Calculated properties

crystal	symmetry	functional	r2SCAN electronic dielectric constant
CsAgTe	P4/nmm	r2SCAN meta-GGA	6.00